DFT results

Compound & Symmetry & System & Method & Remark & Result & experimental value \\
\hline
ordered Mg$_{0.25}$Hg$_{0.25}$Zn$_{0.5}$Se & I-42m & - & HSE06 & - & net moment 0.00 μB per atom & - \\
ordered Ba$_{0.875}$Ca$_{0.125}$Bi$_{2}$O$_{6}$ & P-31m & - & r2SCAN & - & net moment 0.00 μB per atom & - \\
CoNi & R-3m & - & r2SCAN & - & net moment 1.27 μB per atom & Co0.5Ni0.5 (alloy, fcc, Fm-3m): saturation moment per atom = 1.173 μB (298 K) \\
Mg$_{3}$NiO$_{4}$ & Pm-3m & neutral nickel vacancy & r²SCAN+U & - & change of the net moment by a vacancy 0.00 μB & - \\
NbNi & R-3m & - & r²SCAN+rVV10 & - & bulk modulus 215 GPa & - \\
P$_{2}$SrTh & P6$_{3}$/mmc & - & HSE06 & - & calculated least direct gap 1.10 eV & - \\
SrIr4In2Ge4 & I-42m & (213) surface & r2SCAN & may be polar & surface energy 1.43 J/m² & - \\
Bi$_{2}$Sr & P2$_{1}$/m & - & r2SCAN & - & shear modulus 17 GPa; Young's modulus 44 GPa & - \\
Bi$_{2}$O$_{5}$Zr & Pnma & - & G0W0 from r²SCAN (with r²SCAN's spin-orbit coupling added) & - & calculated least direct gap by G0W0 with spin-orbit coupling 2.30 eV; calculated excess of the least direct gap over the band gap by G0W0 with spin-orbit coupling 0.00 eV & - \\
Ag$_{2}$GeIn$_{2}$Se$_{6}$ & Cc & - & HSE06 & - & net moment 0.00 μB per atom & - \\
Al$_{2}$B$_{2}$Sc$_{3}$ & Cmmm & - & a learned potential, on slabs that it relaxed and DFT didn't & - & mean surface energy of the equilibrium shape, from slabs that a learned potential relaxed and DFT didn't 1.99 J/m²; share of the equilibrium shape on its main form of face, from slabs that a learned potential relaxed and DFT didn't 21 %; flatness of the equilibrium shape, from slabs that a learned potential relaxed and DFT didn't 1.181; elongation of the equilibrium shape, from slabs that a learned potential relaxed and DFT didn't 1.01; sphericity of the equilibrium shape, from slabs that a learned potential relaxed and DFT didn't 0.97 & - \\
NiAs-type PV & - & (10-12)-oriented surface & PBEsol & - & surface energy 2.18 J/m² & - \\